Simulation summary

| crystal | space group | system | theory | remark | result |
|---|---|---|---|---|---|
| atomic B adsorbate on the Al-terminated RuAl (100) facet | - | B areal density 1.4 nm⁻², minimum-energy site | BEEF-vdW on rescaled rev-vdW-DF2 geometries | the same calculation in rev-vdW-DF2 missed its lab check on pure metals | binding energy of B to the surface with respect to gaseous BH₃ minus 3/2 H₂ (negative when exothermic) 0.74 eV |
| gallium sesquioxide | C2/m, monoclinic | monoclinic β-Ga₂O₃ type, a > c > b, β = 104°, under uniaxial compressive stress along [100] | r2SCAN meta-GGA | not checked against measurements | ideal compressive strength (first maximum of the true stress) 9.44 GPa; nominal compressive strain at the stress maximum 8.8 %; ideal strength to Young's modulus ratio 0.057 |
| monoclinic HfO2 | P21/c | Li on Hf's site, net spin 3 μB at charge +2 and 2 μB at charge +1 | r2SCAN meta-GGA | the same atoms are lower as another defect; the spin is unsure; one charge would lose its carrier to a band; depends on the cell's size | total mass-weighted distortion ΔQ (+2/+1) 0.87 amu^½ Å; largest atomic displacement between the +2 and +1 charge states 0.03 angstrom |
| CoSi2 | Fm-3m | randomly placed interstitial O atoms, 2.9 per 100 lattice sites | r2SCAN on PBEsol geometries | - | density of states at the Fermi level 0.28 states/(eV atom) |
| dissociation of adsorbed SiH₄ into adsorbed SiH₃ and H on Cl-precovered Rh(111) (7.0 Cl atoms per nm²) | - | slab area 1.01 × 10⁻¹⁴ cm² per cell | optB88-vdW//rev-vdW-DF2 | the same calculation in rev-vdW-DF2 missed its lab check on clean surfaces' barriers; an adsorbed state may be short-lived | reverse barrier height, E_b,rev, from products at infinite separation on the surface 0.09 eV |
| amorphous TiO₂ film surface with an areal OH density of 4.1/nm² | - | bis(ethylcyclopentadienyl)ruthenium adsorbed on a full inhibitor layer of (dimethylamino)trimethylsilane (bound by SiMe3(NMe2) + H* → SiC3H9* + C2H7N; 3.4 per nm²), less one molecule per cell,, 1.46 nm² of surface per supercell | transition-state theory on r2SCAN+rVV10 | not checked against measurements; one patch of a glass that a learned potential made; with estimated vibrations | Arrhenius parameter E_a of molecular desorption at 250 °C 0.85 eV; log10 of the pre-exponential for desorption of the adsorbed molecule without reaction, in s⁻¹, at 250 °C 18.2; lg(k_des/s⁻¹), molecular desorption, T = 150 °C 8.1; lg(k_des/s⁻¹), molecular desorption, T = 250 °C 10.1; lg(k_des/s⁻¹), molecular desorption, T = 350 °C 11.4 |
| SiF₄* → SiF₃* + F* step on ruthenium/silicon-terminated CsCl-type RuSi(110) | - | - | harmonic transition-state theory on optB88-vdW//rev-vdW-DF2 | the same calculation in rev-vdW-DF2 missed its lab check on barriers; DFT didn't follow the whole path | log10 k_fwd (s⁻¹) at 200 °C 2.5; log10 k_fwd (s⁻¹) at 300 °C 4.1; log10 k_fwd (s⁻¹) at 400 °C 5.3; common logarithm of the rate constant of the back reaction in s⁻¹ per site, at 300 °C and unit coverages 1.1; log10 of the reactive sticking coefficient at 300 °C -8.5 |
| bare, unpassivated (001) surface of the C54 polymorph of TiSi₂ | - | C atom (bonded to 2 C and N; one of 2 alike) of intact adsorbed benzotriazole, coverage 0.64 × 10¹⁴ cm⁻² | r2SCAN ΔSCF on r2SCAN+rVV10 geometries | not checked against measurements; the thin slab distorts; the surface is metastable, as it has a lower form | core-level C 1s binding-energy shift (relative to C bonded to N and 2 C in gaseous benzotriazole, 1.38, 1.40 and 1.41 Å from its heavy neighbours, after adding the adsorbate-free surface's work function) -1.68 eV; initial-state part of the C 1s shift (relative to C bonded to N and 2 C in gaseous benzotriazole, 1.38, 1.40 and 1.41 Å from its heavy neighbours, after adding the adsorbate-free surface's work function) 0.67 eV; final-state (screening) part of the C 1s shift (relative to C bonded to N and 2 C in gaseous benzotriazole, 1.38, 1.40 and 1.41 Å from its heavy neighbours, after adding the adsorbate-free surface's work function) -2.35 eV |
| amorphous Ga-Zn oxide (Ga:Zn = 5:1) | - | Ga atom (with a share of the trapped electrons; neighbours O at 1.89, 1.98 and 2.05 Å; nearest metal Ga at 2.48 Å; 1.66 Å from the defect) at an O vacancy holding one H (charge -1; as H on metal; the missing O was bonded to 3 Ga; nearest metals Ga at 1.5 Å, Ga at 1.7 Å, Ga at 2.1 Å, Ga at 3.2 Å and Ga at 3.4 Å) | HSE06 ΔSCF on r2SCAN geometries | not checked against measurements; a learned potential made the glass; metals trap two of the electrons, and in HSE06 such forms are almost never as stable as charge +1; without the cell's charged background, about 0.2 eV higher per unit of positive charge | Ga 2p binding energy relative to the average for gallium in the defect-free film -0.72 eV |
| amorphous 1:1:2 indium-gallium-zinc oxide | - | O atom (bonded to 2 Ga and 2 Zn at 1.89 to 2.09 Å), defect-free, melt-quenched sample 6 | r2SCAN meta-GGA | such values missed their lab check; a learned potential made the glass | ¹⁷O quadrupolar coupling constant C_Q 2.17 MHz; electric-field-gradient (EFG) asymmetry η 0.59 |
| α-quartz silicon(IV) oxide | - | complex of C at the Si position and C at the Si position (CSi–CSi), charge state +1, C1 symmetry | PBEsol at r2SCAN's lattice | - | defect bond length d_C-O (shortest) 1.210 angstrom; average C–O bond length (3 bonds) for the defect C atom farther from its nearest O 1.284 angstrom |
| initially bare Si0.5Ge0.5(100), with buckled dimers (p(2×2)), after adsorbing 4.9 HF per nm² | - | reaction HF(g) → HF(surface, split or whole), periodic surface cell, 1.23 nm² in area | (RPA+rSE)@PBEsol//r2SCAN+rVV10 | r2SCAN+rVV10 missed its lab check on metals; a rebuilt layer, which a real surface needn't reach; one random arrangement of the alloy | average reaction energy from zero to this coverage -2.43 eV |
| Σ39 (752)[-111] symmetric tilt grain boundary in diamond-cubic Si | - | - | r2SCAN meta-GGA | from thin grains and few k-points, so it can be tenths of an eV off | highest occupied level vs. bulk VBM -0.05 eV; lowest unoccupied level relative to the bulk CBM 0.20 eV |
| CH₃C(CH)O* dissociation into CH₃CO* and CH* on W(110) | - | - | rev-vdW-DF2 | this method missed its lab check | intrinsic activation energy of the surface step, from the adsorbed reactant 0.53 eV |
| the gas-phase dissociative ionization e⁻ + BH2(NH3) → BH2⁺ + NH3 + 2 e⁻ | - | - | PBE0-D3(BJ)//ωB97X-D3(BJ) | not checked against measurements | reaction threshold energy from thermochemistry at 0 K 9.87 eV |
| dissociation of adsorbed MoF₄ into adsorbed MoF₃ and F on Mo/N-terminated β-Mo₂N(001) | - | - | r2SCAN+rVV10//rev-vdW-DF2 | the same calculation in rev-vdW-DF2 missed its lab check; may include the slab's own magnetism | intrinsic activation energy of the surface step, from the adsorbed reactant 1.11 eV |
| moly disilicide | I4/mmm, tetragonal | off-center N on the Mo site | r2SCAN meta-GGA | not checked against measurements | E_f − E_f,min for N sites, Mo-rich limit bounded by zero native defect formation energy 4.75 eV; E_f − E_f,min for N sites, Si-rich limit bounded by zero native defect formation energy 0.00 eV; ΔE_f relative to the most stable N site (midpoint chemical potentials) 0.32 eV |
| amorphous Al₂O₃ film surface with an areal OH density of 7.2/nm² | - | reaction AlMe3 → AlMe2* + Me* (AlMe3 = trimethylaluminium) at a full inhibitor layer of (dimethylamino)trimethylsilane (bound by SiMe3(NMe2) + H* → SiC3H9* + C2H7N; 2.7 per nm²), less one molecule per cell,, in-plane cell area 1.11 nm², pressure of the gas 10 Pa | transition-state theory on r2SCAN+rVV10 | not checked against measurements; from a constrained structure, not a true saddle; one patch of a glass that a learned potential made; the slab has a lower form; with estimated vibrations | log10 of the first-order pre-exponential factor for reaction of the adsorbed species in s⁻¹ at 250 °C 12.2; log10[k(250 °C)/s⁻¹] for the adsorbed precursor state reacting -7.9 |
| pristine GaN(101̄0) surface | - | etch step Cl2(g) → Cl (on 1 Ga and 1 N) + Cl (on 1 Ga) (Cl2 breaking its Cl-Cl bond), periodic surface cell, 0.99 nm² in area | HSE06-D3(BJ)//r2SCAN+rVV10 | not checked against measurements | reactant adsorption energy before reaction (negative means binding) -0.76 eV; reaction energy from the separated reactants to the product -2.52 eV |
| MoP | P-6m2 | Cu migration by the vacancy mechanism, on P's site, paired with a vacancy of P, rich limits set by the pure elements or spontaneous vacancies, ignoring other compounds | PBEsol on r2SCAN geometries | the same calculation in r2SCAN missed its lab check; diffusion in real samples may be far faster | Q with thermal equilibrium vacancies (Mo-rich limit) 3.62 eV; Q with thermal equilibrium vacancies (P-rich limit) 5.15 eV |
| an adlayer of Cp on Al/Ni-terminated NiAl(110) | - | 1.64 nm² cell | RPBE//rev-vdW-DF2 | not checked against measurements; a forced packing, past saturation | ΔE_f per adsorbate at 6.1 nm^-2 vs. CH₄(g) and H₂(g), mean 8.62 eV |
| β-trisilicon tetranitride | - | interstitial H atom (Hᵢ), defects of charge +1, no scattering by free electrons or holes, mean over crystal directions | r2SCAN + T-matrix and Boltzmann transport | this method missed its lab check on dopants that give free carriers; the defect's scattering is probably a little low; this method makes the pure crystal's conductivity far too high; a defect's relative effect may be much too large | defect density required to reduce the lattice thermal conductivity by 10% at room temperature 6.7e+19 cm^-3 |
| a regular Al-O bond near the interface of amorphous Al2O3 on amorphous In3GaZn2O8 | - | 2.8 Å into the amorphous Al2O3 from interface 2, total charge 0, reaction: Al-O + H2O → Al-OH + H-O | HSE06 hybrid DFT | one path at one site in one model; the bonds that change differ from those named; may include a change elsewhere in the stack; not checked against measurements | activation energy of the forward reaction 0.47 eV; energy of the transition state relative to the final state 0.19 eV; reaction energy 0.27 eV |
| shorted metal-ferroelectric-metal structure of Pca2_1 Hf₀.₅Zr₀.₅O₂(111) with Ru(0001) as top and bottom electrodes | - | 6 cation planes thick, ordered alloy, hcp Ru strained to fit the film, abrupt single-domain model, polarization counted from cubic fluorite, with Ta in place of all the outermost cations and 1/2 O added for each outermost cation at its top interface, at the top electrode | PBEsol with a finer k-mesh on r2SCAN+rVV10 geometries | the same calculation in r2SCAN+rVV10 missed its lab check; includes any change in the interface's bonding | switching-induced shift of the electron injection barrier (P away from minus toward the electrode) -0.12 eV |
| InGaZnO₄ (amorphous, low density, 5.53 g/cm³) | - | 24 Zn atoms, defect-free, melt-quenched sample 8 | HSE06 on r2SCAN geometries | such values missed their lab check; a learned potential made the glass | mean abs(C_Q) of Zn-67 over all sites 23.9 MHz; site-averaged magnitude of the ⁶⁷Zn NMR quadrupolar coupling C_Q (20 sites with 4 O in the first coordination shell) 24.0 MHz; site-averaged magnitude of the ⁶⁷Zn NMR quadrupolar coupling C_Q (3 sites with 5 O in the first coordination shell) 15.5 MHz |
| bare (0001) face of ruthenium | - | reaction [C5H14NSi]* + Ta(NtBu)(NMe2)3 → NMe2* + [C5H14NSi]Ta(NtBu)(NMe2)2* (Ta(NtBu)(NMe2)3 = (tert-butylimido)tris(dimethylamido)tantalum) at a full inhibitor layer of (dimethylamino)trimethylsilane (bound by SiMe3(NMe2) → SiC5H14N* + ½ H2; 1.9 per nm²), in-plane cell area 1.57 nm², pressure of the gas 10 Pa | transition-state theory on rev-vdW-DF2//r2SCAN+rVV10 | not checked against measurements; from a constrained structure, not a true saddle; with estimated vibrations | log10[k(250 °C)/s⁻¹] for the adsorbed precursor state reacting -16.6 |
| zinc-blende carborundum | - | Mn at the Si position (MnSi), +1 charge state with 2 unpaired e⁻ | r2SCAN + T-matrix | not checked against measurements; the defect's scattering is probably a little low; a weak resonance can come from the cell's size; leaves out scattering by the defect's spin or reorientation | resonance frequency for phonon scattering 6.6 THz |
| fifth transition state in the aqueous cleavage of the Si-N bond of Si(NH2)3-NHSiH3 (a cluster model of silicon nitride) by H3PO4 with H3O⁺ | - | 3 further explicit waters, etchant at 1 mol/L, its parts already together, associative path; at this point: H transfer | ωB97M-V/SMD//B3LYP-D4 | - | Wiberg bond index of the Si–N bond to the leaving group 0.60; intrinsic atomic orbital partial charge on the central silicon atom 1.71 e; IAO charge on the leaving N -1.08 e |
| the aqueous oxidation of the Si-Si bond of Si(SiH3)F2-SiH3 (a cluster model of silicon) by peracetic acid | - | 3 further explicit waters, etchant at 1 mol/L, multistep oxidation | r2SCAN-D4/SMD//B3LYP-D4 | this method missed its lab check; the change with temperature is unreliable | log10 of the pseudo-first-order Eyring rate constant per bond in s⁻¹ at 80 °C and 1 mol/L etchant 7.1 |
| cubic strontium titanium trioxide | Pm3̄m, cubic | Mo at the Sr position (MoSr) | r2SCAN with HSE06 band edges | a charge may not be stable | zero-phonon transition energy for hole capture by the q = +3 defect 2.13 eV; relaxation energy for hole capture in charge state +3 0.95 eV; average phonon energy for hole capture in charge state +3 64 meV; lower bound to the Huang-Rhys S factor for hole capture at a centre in charge state +3 14.9; classical barrier for nonradiative hole capture in charge state +3 0.37 eV; luminescence band width at room temperature for capture of a hole by the defect with charge +3 0.63 eV |
| gas-phase reaction Hf(CH3)2Cp2 + Si(OH)(NH2)3 → Hf(OSi(NH2)3)(CH3)2Cp + CpH | - | second reactant: a molecular model of a silanol on nitride; surface modeled: silicon nitride | PBE0-D3(BJ)//ωB97X-D3(BJ) | not checked against measurements | Δ_rH(298 K) -3.4 kJ/mol |
| Nb on W's site in free-standing monolayer WS2 (2H) under 4% biaxial tension | - | - | HSE06 hybrid DFT | such sites, shapes and spins missed their lab check | total magnetic moment (spin only) in charge state -1 0.0 Bohr magnetons; separation between the Nb atom and its closest neighbour, S, for q = -1 2.48 angstrom; Bader net charge on niobium in charge state -1 1.72 e |